Crystal, Symmetry, System, Functional, Remark, Result
HfOF2 in amorphous form, -, "reaction Hf* + 4 F* + 4 Hhfac(g) → Hf vacancy + Hf(hfac)4(g) + 4 HF(g) at a top Hf atom (originally bonded to 6 F), lateral cell area of 1.39 nm²", RPBE//r2SCAN+rVV10, r2SCAN+rVV10 missed its lab check on which materials etch; one site of one small amorphous model, overall reaction energy per atom removed 2.07 eV
h-BN, P63/mmc, interstitial Ag, DD-RSH-CAM, a lower state may be missing; a charge may not be stable; this method missed its lab check on levels, zero phonon line (hole capture at charge 0) 5.15 eV; relaxation energy (hole capture at charge 0) 0.86 eV; mean phonon energy (hole capture at charge 0) 93 meV; classical barrier to nonradiative capture (hole capture at charge 0) 5.37 eV; emission peak if radiative (hole capture at charge 0) 4.29 eV; emission width at 300 K (hole capture at charge 0) 0.68 eV